First-principles data

According to PBE0-D3(BJ)/SMD//B3LYP-D4 with no outer waters and a literature proton hydration energy, the loss of H⁺ from [Zn(C6H5O2)(H2O)4]⁺ to give [Zn(C6H4O2)(H2O)4] in water (ligand, in any protonation state: catecholate) (remark: the same calculation in ωB97M-V/SMD missed its lab check; the method's mean absolute error on like measurements is 4.1 log units) has a pKa value at 25 °C of 8.3.
At the r2SCAN+rVV10 level, the reaction [C5H7O2]* + Mo(cht)(CO)3 → [C5H7O2]Mo(cht)(CO)2* + CO (Mo(cht)(CO)3 = tricarbonyl(cycloheptatriene)molybdenum) at a full inhibitor layer of acetylacetone (enol) (bound by Hacac → C5H7O2* + ½ H2; 2.7 per nm²) on clean W(110) (1.48 nm² supercell) (remark: not checked against measurements; a spectator ligand has slipped on or left its metal) shows a ΔE, separated reactants → adsorbed products of 0.87 eV.
At the PBEsol level, Ba-doped rock-salt MgO (2 Ba replacing Mg in 16 formula units) (one quasi-random cell, stress-free, space group Fmm2, pseudocubic axes a ≤ b ≤ c) (remark: not checked against measurements; the rock-salt cell is partly reconstructed) shows a cell parameter a of 4.167 angstrom, a b-axis length of 4.621 angstrom, a lattice constant c of 4.621 angstrom, a V/Z of 22.23 Å^3 and a largest deviation of α, β or γ from 90° of 2.1 degrees.
At the LAK ΔSCF on r2SCAN geometries level, an O atom (bonded to 2 Si at 1.62 Å with an angle of 128°; 4.3 Å into the amorphous SiO2 from the electrode's outer plane) in a stack of a-HfO2/a-SiO2 between TiN(001) electrodes with 1.7 extra O atoms per nm² (remark: atoms' shifts narrowly missed their lab check; one small model of the interface; the oxide's binding energies are probably too high) shows a Fermi-level-referenced O 1s binding energy (calibrated with one measured line) of 532.66 eV.
At the rev-vdW-DF2 level, N on S's site in free-standing monolayer WSSe (Janus 2H) (remark: such values missed their lab check) shows a (1+/0) defect level above the top of the valence band of -0.14 eV, a (1+/0) defect level below the bottom of the conduction band of 1.88 eV, a CTL (+1/0) w.r.t. vacuum of -5.78 eV, a (0/1−) defect level above the top of the valence band of 0.80 eV, a (0/1−) defect level below the bottom of the conduction band of 0.94 eV and a CTL (0/-1) w.r.t. vacuum of -4.84 eV.
According to PBEsol, off-center substitutional N at the Si site in orthorhombic zirconium monosilicide (Cmcm, No. 63) (remark: not checked against measurements) has a relative formation energy of N (most stable site = 0) under extreme Zr-rich conditions, at which a native defect forms at no energy cost of 0.00 eV, a relative formation energy of N (most stable site = 0) under extreme Si-rich conditions, at which a native defect forms at no energy cost of 1.64 eV and a defect formation energy relative to the lowest-energy N site, with chemical potentials halfway between their extremes of 0.00 eV.
According to PBEsol, the band of the umbrella of CH3 bonded to C (one mode per cell) at the reacting site after the step O-H* + Si(nPr)Cl3 → O-Si(nPr)Cl2* + HCl on amorphous SiO2 surface model (OH coverage = 4.1 nm⁻²) (cell area 1.5 nm²) (remark: such values missed their lab check in r2SCAN+rVV10; one small patch, and a learned potential made the glass; the product may have lower forms) has a vibrational frequency in the harmonic approximation of 1340 cm^-1.
At the HSE06 ΔSCF on r2SCAN+rVV10 geometries level, a surface Hf atom (bonded to 6 O and H, and to C of the adsorbate; 0.8 Å below the adsorbate-free surface's top heavy atom) beside intact adsorbed GaEt3 on bare monoclinic HfO2(-111) (coverage 0.76 per nm²) (remark: its lab check passed, but had no case like this; less sure for a transition metal in a compound) shows a Hf 4f7/2 core-level shift with respect to the substrate line of 0.09 eV.
According to PBE0-D3(BJ)/SMD//B3LYP-D4 with no outer waters and a literature proton hydration energy, the loss of H⁺ from [SeO2(OH)]⁻ to give [SeO3]²⁻ in aqueous solution (remark: the same calculation in ωB97M-V/SMD missed its lab check; the method's mean absolute error on like measurements is 4.1 log units) has a pKa value at 25 °C of 16.9.
At the CCSD(T)//ωB97X-D3(BJ) level, the CCl2I⁻ + F dissociation channel of electron attachment to an isolated CFCl2I molecule (remark: not checked against measurements) shows an Eth (thermochemical, 0 K) of 2.16 eV.
At the transition-state theory on HSE06-D3(BJ)//r2SCAN+rVV10 level, the reaction O-H* + Ru(acac)3 → O-Ru(acac)2* + Hacac (Ru(acac)3 = tris(acetylacetonato)ruthenium) on amorphous Ta2O5 film surface with an areal OH density of 4.7/nm² (1.27 nm² periodic slab, gas held at 10 Pa) (remark: r2SCAN+rVV10 missed its lab check on sticking probabilities; crowded by its periodic images; one patch of a glass that a learned potential made; the slab has a lower form) shows a log₁₀ of the net reaction rate per surface site (s⁻¹) at 150 °C, side reactions ignored of -7.3, a log₁₀ of the net reaction rate per surface site (s⁻¹) at 250 °C, side reactions ignored of -3.3, a log₁₀ of the net reaction rate per surface site (s⁻¹) at 350 °C, side reactions ignored of -2.1 and a log₁₀ of the net reaction rate per surface site (s⁻¹) at 450 °C, side reactions ignored of -2.3.
At the DD-r2SCAN level, As on Al's site in wurtzite AlN (P63mc) (in its lowest form at each charge) (remark: not checked against measurements) shows a lowest principal value of the force dipole tensor at defect charge q = 0 (positive when it dilates the crystal) of 5.1 eV, an intermediate eigenvalue of the elastic dipole tensor in charge state 0 (positive for lattice expansion) of 5.1 eV and a largest eigenvalue of the defect force-dipole tensor at charge 0 (positive when the defect expands the lattice) of 17.5 eV.